Calculated properties

Mn3O7 (P-1)
functional: r²SCAN+U
ΔHf: -1.4 eV per atom